At the r2SCAN level, a two-dimensional (2D) nanosheet of tetragonal O<sub>2</sub>PbZn (space group P4mm) (thickness 1 layer) (remark: doubtful) shows an electron affinity of 2.1 eV.
At the r2SCAN level, the trirutile-type F<sub>6</sub>Li<sub>2</sub>Ti(001) surface (9.1 Å thick film) shows an electron affinity of 3.7 eV.
According to HSEsol, Mn at the Bi position (MnBi) in a sheet of BiSbTe<sub>3</sub> (1 out of 4) (remark: doubtful) has an electron affinity of 5.0 eV.
According to HSE06@PBE, the monoclinic Ge<sub>4</sub>Si(100) surface (space group C2/m) (hydrogen-terminated film, 17.4 Å thick) has an electron affinity of 3.6 eV.
At the r2SCAN level, the monoclinic O<sub>4</sub>SiTi(100) surface (space group C2/m) (8.9 Å thick film) shows an electron affinity of 4.3 eV.
At the PBEsol level, the (100) surface of Mg5ZnO6 (space group C2/m) (12.7 Å film) shows an electron affinity of 1.9 eV.
At the HSE06@PBE level, the (010) surface of Ga4AlP5 (space group Imm2) (9.7 Å film) shows an electron affinity of 4.2 eV.
According to PBEsol, the rhombohedral As<sub>2</sub>GaIn<sub>4</sub>Sb<sub>3</sub>(11-20) surface (space group R3m) (8.9 Å thick film) has an electron affinity of 3.9 eV.
At the r2SCAN level, the orthorhombic AlN<sub>5</sub>Sc<sub>4</sub>(010) surface (space group Immm) (8.9 Å thick film) shows an electron affinity of 3.0 eV.
According to PBEsol, the (11-20) surface of PbSnSTe (space group R3m) (4.3 Å film) has an electron affinity of 3.5 eV.
According to r2SCAN, a two-dimensional (2D) nanosheet of Mg<sub>2</sub>S<sub>3</sub>Sb<sub>2</sub>Se<sub>3</sub> (remark: doubtful) has an electron affinity of 4.9 eV.
According to PBE+D3, a (100) slab of AsGa<sub>2</sub>InP<sub>2</sub> (roughly 8 angstroms thick, using the ordered phase's crystallographic axes) has an electron affinity of 3.9 eV.